First-principles data

HSE06 run on NiZnF6 in No. 148 finished: calculated VBM–CBM gap = 3.70 eV
HSE06 run on AlY3O6 in No. 148 finished: calculated VBM–CBM gap = 6.40 eV
r2SCAN run on Pr2C2Te in No. 15 (remark: 4f levels left out) finished: calculated VBM–CBM gap = 0.00 eV
HSE06 run on BaP8 in P-1 finished: calculated VBM–CBM gap = 1.44 eV
r2SCAN run on SnAg2TeS2 in No. 44 finished: calculated VBM–CBM gap = 0.37 eV
r2SCAN run on Zr2Se in No. 58 finished: calculated VBM–CBM gap = 0.00 eV
HSE06 run on AlGeTe3 in No. 162 finished: calculated VBM–CBM gap = 1.71 eV
r2SCAN run on silver metagermanate (Ag2GeO3) in No. 36 finished: calculated VBM–CBM gap = 0.42 eV; vs observed: Ag2GeO3 (phase not stated): band gap 1.8 eV